Computed values

gas-phase reaction AlH2(hmds) → AlH + SiMe3(NHSiMe3), hmds: bis(trimethylsilyl)amido / PBE0-D3(BJ) (remark: not checked against measurements) / ΔrH(298 K): 215.1 kJ mol⁻¹ / reaction entropy ΔS<sub>r</sub> (298 K, 1 bar): 153 J/(mol K)
the gas-phase silylation ZrCl4 + SiHCl3 → Zr(SiCl3)Cl3 + HCl / PBE0-D3(BJ)//ωB97X-D3(BJ) (remark: not checked against measurements) / reaction enthalpy ΔH<sub>r</sub> (298 K): 179.5 kJ mol⁻¹
gas-phase ligand exchange Ru(dmpd)2 + AlH3 → RuH(dmpd) + AlH2(dmpd), dmpd: 2,4-dimethylpentadienyl / PW6B95-D3(BJ)//ωB97X-D3(BJ) (remark: not checked against measurements) / reaction enthalpy ΔH<sub>r</sub> (298 K): 169.9 kJ mol⁻¹
the gas-phase reaction Ru(cyclo[CHCHCHCHN])(EtCp) + Si(OH)4 → Ru(OSi(OH)3)(EtCp) + cyclo[CHCHCHCHNH], second reactant: a molecular model of a silanol, in a model with no Si-H; surface modeled: silica / r2SCAN-D4//ωB97X-D3(BJ) (remark: not checked against measurements; the new group bends back onto the metal, which a surface may not allow) / reaction enthalpy ΔH<sub>r</sub> (298 K): 119.5 kJ mol⁻¹
the gas-phase reaction HiPr-amd → CH3CH(CH3)NHC(CH3)NH + CH3CHCH2, HiPr-amd: N,N'-diisopropylacetamidine / ωB97M-V//PBE0-D3(BJ) in PySCF (remark: not checked against measurements) / heat of reaction, ΔH, at 298 K: 73.6 kJ mol⁻¹
the gas-phase reaction CH3C(CH3)NCCH → CH3CNCCH + CH3 / RPBE//PBE0-D3(BJ) (remark: not checked against measurements) / heat of reaction, ΔH, at 298 K: 340.3 kJ mol⁻¹
gas-phase reaction Zr(CH3O)(MeCp)2(CH3) → Zr(MeCp)2(CH3) + CH3O / r2SCAN+rVV10//PBE0-D3(BJ) (remark: not checked against measurements) / heat of reaction, ΔH, at 298 K: 409.2 kJ mol⁻¹
gas-phase abstraction Ru(CH2CHCHCH2)(PhEt) + OH → Ru(cyclo[C(CHCH3)CHCHCHCHCH])(CH2CHCHCH2) + H2O, PhEt: ethylbenzene / ωB97M-V//ωB97X-D3(BJ) (remark: this method missed its lab check on transition metals' reaction enthalpies) / reaction enthalpy ΔH<sub>r</sub> (298 K): -112.2 kJ mol⁻¹ / molar Gibbs energy change on reaction at 100 °C and a pressure of 1 bar: -116.6 kJ mol⁻¹ / molar Gibbs energy change on reaction at 200 °C and a pressure of 1 bar: -118.1 kJ mol⁻¹ / molar Gibbs energy change on reaction at 300 °C and a pressure of 1 bar: -119.7 kJ mol⁻¹ / molar Gibbs energy change on reaction at 400 °C and a pressure of 1 bar: -121.3 kJ mol⁻¹
gas-phase reaction SiH3OCH(CH3)2 → CH3C(CH3)O + SiH4 / CCSD(T)//PBE0-D3(BJ) (remark: not checked against measurements) / heat of reaction, ΔH, at 298 K: 134.1 kJ mol⁻¹
gas-phase oxidative-addition pathway from PtCl2(CO)2 + CH3CH2I to Pt(C2H5)Cl2I(CO)2 / r2SCAN-D4//ωB97X-D3(BJ) (remark: the same calculation in ωB97M-V missed its lab check on transition metals' reaction enthalpies) / reaction enthalpy ΔH<sub>r</sub> (298 K): 51.2 kJ mol⁻¹
ligand redistribution AlF<sub>3</sub>(g) + TiCl<sub>4</sub>(g) → AlClF<sub>2</sub>(g) + TiCl<sub>3</sub>F(g) / CCSD(T)//ωB97X-D3(BJ) (remark: not checked against measurements) / reaction enthalpy ΔH<sub>r</sub> (298 K): 10.7 kJ mol⁻¹
the gas-phase reaction Si(nPr)Cl3 + H2O → Si(nPr)Cl2(OH) + HCl / r2SCAN-D4//PBE0-D3(BJ) / ΔrH(298 K): -16.3 kJ mol⁻¹
gas-phase reaction MoBr3 → MoBr2 + Br / ωB97M-V//PBE0-D3(BJ) (remark: not checked against measurements) / heat of reaction, ΔH, at 298 K: 307.6 kJ mol⁻¹
gas-phase formation of Zn(SiHCl<sub>2</sub>)Cl and HCl from ZnCl<sub>2</sub> and SiH<sub>2</sub>Cl<sub>2</sub> by silylation / PW6B95-D3(BJ)//ωB97X-D3(BJ) (remark: not checked against measurements) / reaction enthalpy ΔH<sub>r</sub> (298 K): 89.4 kJ mol⁻¹
gas-phase reaction SiMe(OMe)3 + H2O → SiMe(OH)(OMe)2 + MeOH / ωB97M(2)//PBE0-D3(BJ) (remark: not checked against measurements) / ΔrH(298 K): 1.9 kJ mol⁻¹
gas-phase protolysis Pt(MeCp)(CH3)3 + HCOOH → Pt(HCOO)(CH3)3 + MeCpH, MeCpH: 1-methylcyclopentadiene / r2SCAN-D4//ωB97X-D3(BJ) (remark: the same calculation in ωB97M-V missed its lab check on transition metals' reaction enthalpies) / reaction enthalpy ΔH<sub>r</sub> (298 K): 35.5 kJ mol⁻¹
the gas-phase reaction Ir(EtCp)(CO)2 + NH3 → Ir(NH2)(CO)2 + EtCpH / r2SCAN-D4//PBE0-D3(BJ) (remark: not checked against measurements) / ΔrH(298 K): 140.4 kJ mol⁻¹
gas-phase reaction MoOF4 + SiCl(OSiH3)3 → Mo(OSi(OSiH3)3)ClF4, second reactant: a molecular model of a chloride; surface modeled: silica / PBE0-D3(BJ)//ωB97X-D3(BJ) (remark: not checked against measurements) / reaction enthalpy ΔH<sub>r</sub> (298 K): 5.9 kJ mol⁻¹
gas-phase reaction MoI4 + NH3 → MoI3(NH2) + HI / r2SCAN-D4//PBE0-D3(BJ) (remark: not checked against measurements) / ΔrH(298 K): 64.6 kJ mol⁻¹
gas-phase reaction LaMe3 + H2O → LaMe2(OH) + CH4 / CCSD(T)//PBE0-D3(BJ) (remark: not checked against measurements) / ΔrH(298 K): -196.9 kJ mol⁻¹
the gas-phase protolysis Rh(C2H4)2(acac) + HCl → Rh(C2H4)2Cl + Hacac, Hacac: acetylacetone (enol), acac: acetylacetonate / PBE0-D3(BJ)//ωB97X-D3(BJ) (remark: the same calculation in ωB97M-V missed its lab check on transition metals' reaction enthalpies) / reaction enthalpy ΔH<sub>r</sub> (298 K): 44.0 kJ mol⁻¹
the gas-phase reaction B(NEt2)3 → BH(NEt2)2 + EtN=CHMe / PBE0-D3(BJ) (remark: not checked against measurements) / ΔrH(298 K): 140.2 kJ mol⁻¹ / reaction entropy ΔS<sub>r</sub> (298 K, 1 bar): 214 J/(mol K)
gas-phase reaction Ru(EtCp)Et(CO)2 + NH3 → RuEt(NH2)(CO)2 + EtCpH / ωB97M(2)//PBE0-D3(BJ) (remark: not checked against measurements) / ΔrH(298 K): 233.8 kJ mol⁻¹
gas-phase reaction As(OEt)3 + H2O → As(OH)(OEt)2 + EtOH / r2SCAN-D4//PBE0-D3(BJ) (remark: not checked against measurements) / ΔrH(298 K): 1.6 kJ mol⁻¹
gas-phase reaction Ti(N(CH3)2)4 → Ti(CH3NCH2)(N(CH3)2)2 + HN(CH3)2 / ωB97M(2)//PBE0-D3(BJ) (remark: not checked against measurements) / heat of reaction, ΔH, at 298 K: 208.7 kJ mol⁻¹
gas-phase reaction Co(MeCp)(C2H4)2 + H2 → CoH(C2H4)2 + MeCpH / ωB97M-V//PBE0-D3(BJ) (remark: not checked against measurements; unsure, as CCSD(T) disagrees; a ground state's spin is unsure) / ΔrH(298 K): 135.4 kJ mol⁻¹ / reaction Gibbs energy, Δ<sub>r</sub>G, at T = 298 K and p = 1 bar: 103 kJ mol⁻¹ / reaction Gibbs energy, Δ<sub>r</sub>G, at T = 500 K and p = 1 bar: 82 kJ mol⁻¹ / reaction Gibbs energy, Δ<sub>r</sub>G, at T = 700 K and p = 1 bar: 61 kJ mol⁻¹
the gas-phase ligand exchange Ir(acac)(CO)2 + Al(CH3)2Cl → IrCl(CO)2 + Al(acac)(CH3)2, acac: acetylacetonate / PBE0-D3(BJ)//ωB97X-D3(BJ) (remark: not checked against measurements) / reaction enthalpy ΔH<sub>r</sub> (298 K): -9.5 kJ mol⁻¹
ligand redistribution IrCl(CO)<sub>3</sub>(g) + Al(CH<sub>3</sub>)<sub>3</sub>(g) → Ir(CH<sub>3</sub>)(CO)<sub>3</sub>(g) + Al(CH<sub>3</sub>)<sub>2</sub>Cl(g) / CCSD(T)//ωB97X-D3(BJ) (remark: not checked against measurements) / reaction enthalpy ΔH<sub>r</sub> (298 K): -57.1 kJ mol⁻¹
gas-phase reaction ZnCl2 + H2O → ZnCl(OH) + HCl / ωB97M-V//PBE0-D3(BJ) (remark: not checked against measurements) / ΔrH(298 K): 86.6 kJ mol⁻¹ / reaction Gibbs energy, Δ<sub>r</sub>G, at T = 298 K and p = 1 bar: 83 kJ mol⁻¹ / reaction Gibbs energy, Δ<sub>r</sub>G, at T = 500 K and p = 1 bar: 80 kJ mol⁻¹ / reaction Gibbs energy, Δ<sub>r</sub>G, at T = 700 K and p = 1 bar: 77 kJ mol⁻¹
the gas-phase reaction BH2OH → BHO + H2 / r2SCAN+rVV10//PBE0-D3(BJ) (remark: not checked against measurements) / heat of reaction, ΔH, at 298 K: 47.0 kJ mol⁻¹
gas-phase reaction CrO2Cl2 + NH3 → CrO2Cl(NH2) + HCl / ωB97M(2)//PBE0-D3(BJ) (remark: not checked against measurements) / ΔrH(298 K): 33.8 kJ mol⁻¹
the gas-phase reaction MeCpH → MeCp + H, MeCpH: 1-methylcyclopentadiene / optB88-vdW//PBE0-D3(BJ) / heat of reaction, ΔH, at 298 K: 328.5 kJ mol⁻¹